DFT results

compound, symmetry, system, theory, remark, result
AlTa3C2 MAX phase, -, "tungsten-for-tantalum substitution (6-fold site), W doping level: 5.56%", PBE, -, density of states within about 0.4 eV of the Fermi energy 0.223 states/eV per atom
ordered In1.5Ga0.5NAs, Cmm2, -, r²SCAN+rVV10, -, density of states within about 0.4 eV of the Fermi energy 0.140 states/eV per atom
Pt3LaSi, Pmm2, -, PBEsol, doubtful: it relaxed to a cell whose proportions differ from the given one's by over 8%, density of states within about 0.4 eV of the Fermi energy 0.489 states/eV per atom
In3Ag2, P-3m1, -, PBEsol, -, density of states within about 0.4 eV of the Fermi energy 0.357 states/eV per atom
MoSTe, P3m1, "neutral molybdenum-on-tellurium antisite (site 2 of 4), 36 atoms per supercell", rev-vdW-DF2, doubtful, density of states within about 0.4 eV of the Fermi energy 0.251 states/eV per atom
FeCoNi, P3m1, "Pt substituting for Fe, 1 in 9", LDA, -, density of states within about 0.4 eV of the Fermi energy 1.308 states/eV per atom; spin polarization near the Fermi level -39.27 %; M_tot per cell 39.12 Bohr magnetons; max. atomic spin moment ms 2.339 Bohr magnetons
Sn2Ni2CuAu3, Amm2, "cobalt-for-copper substitution, substituted fraction x = 1/4", r2SCAN, -, density of states within about 0.4 eV of the Fermi energy 0.484 states/eV per atom; spin polarization near the Fermi level -6.99 %; M_tot per cell 2.17 Bohr magnetons; max. atomic spin moment ms 1.732 Bohr magnetons
CoAgCaAs2, I-4m2, -, PBE, -, density of states within about 0.4 eV of the Fermi energy 0.690 states/eV per atom; max. atomic spin moment ms 1.236 Bohr magnetons
C54 TiSi2, Fddd, -, PBE, -, density of states within about 0.4 eV of the Fermi energy 0.369 states/eV per atom
tetragonal ZnNi, -, -, PBEsol, -, density of states within about 0.4 eV of the Fermi energy 0.360 states/eV per atom
dhcp aluminum, P6_3/mmc, "neutral native aluminum interstitial, 48 atoms per supercell", PBEsol, doubtful, density of states within about 0.4 eV of the Fermi energy 0.436 states/eV per atom
Fe6PtMn, P4/mmm, -, PBEsol, doubtful, density of states within about 0.4 eV of the Fermi energy 1.236 states/eV per atom; spin polarization near the Fermi level -7.18 %; max. atomic spin moment ms 2.166 Bohr magnetons
Al4RhCo3, Im-3m, "iron-for-aluminum substitution, substituted fraction x = 1/16", PBE, doubtful, density of states within about 0.4 eV of the Fermi energy 0.456 states/eV per atom; M_tot per cell 6.198 Bohr magnetons; max. atomic spin moment ms 2.910 Bohr magnetons
PtTiHfSe6, P3m1, -, PBE+D3(BJ), -, density of states within about 0.4 eV of the Fermi energy 0.264 states/eV per atom
ordered Hf0.5Zr0.5N, Pm, -, r2SCAN, -, density of states within about 0.4 eV of the Fermi energy 0.301 states/eV per atom
A15 IrMo3, -, "cobalt-for-iridium substitution, substituted fraction x = 1/8", rSCAN, -, density of states within about 0.4 eV of the Fermi energy 1.004 states/eV per atom; spin polarization near the Fermi level -4.14 %; M_tot per cell 3.125 Bohr magnetons; max. atomic spin moment ms 1.751 Bohr magnetons
alpha-germanium, -, "substitutional silicon dopant, substituted fraction x = 1/32", optB86b-vdW, -, density of states within about 0.4 eV of the Fermi energy 0.034 states/eV per atom
Al3Ru2, I4/mmm, "zinc-for-aluminum substitution (next to 6 Al and 8 Ru), substituted fraction x = 1/15", WC, -, density of states within about 0.4 eV of the Fermi energy 0.342 states/eV per atom
Co3Fe3O8, R-3m, -, PBE, -, density of states within about 0.4 eV of the Fermi energy 0.653 states/eV per atom; spin polarization near the Fermi level -84.09 %; max. atomic spin moment ms 3.524 Bohr magnetons
Pt3CoHf2Si4, Cm, -, PBE, -, density of states within about 0.4 eV of the Fermi energy 0.517 states/eV per atom
Nb3ZrC2N2, P3m1, "neutral missing carbon atom (next to 3 Nb and 3 Zr), 32 atoms per supercell", AM05, -, density of states within about 0.4 eV of the Fermi energy 0.400 states/eV per atom
Al6NbTi, C2/m, "neutral missing aluminum atom (next to 8 Al, 1 Nb and 3 Ti), 24 atoms per supercell", PBE, -, density of states within about 0.4 eV of the Fermi energy 0.488 states/eV per atom
Si7C4Ge3, R3m, -, PBE, -, density of states within about 0.4 eV of the Fermi energy 0.230 states/eV per atom
SnMo3Te8, Pm, -, r²SCAN+rVV10, -, density of states within about 0.4 eV of the Fermi energy 0.445 states/eV per atom